DFT results

Within optB86b-vdW, orthorhombic iron platinum boride Fe3PtB2 (No. 42) (keeping the Fe3NiB2 lattice) is found to have a net magnetic moment μ of 0.95 Bohr magnetons per atom.
FeNi4 (Immm) (+1.5% biaxial strain in the (100) plane) was studied in HSE06 hybrid DFT, where its net magnetic moment μ equals 1.31 Bohr magnetons per atom. Experimentally, unstrained Ni0.8Fe0.2 (alloy, Fm-3m) has a saturation moment per atom of 1 μB.
ZrTiV2O8 (P1) was studied in DFT (PBEsol), where its net magnetic moment μ equals 0.17 Bohr magnetons per atom.
Within HISS, orthorhombic CoPdNi4 intermetallic (No. 65) (remark: doubtful: the cell isn't fully relaxed) is found to have a net magnetic moment μ of 0.99 Bohr magnetons per atom.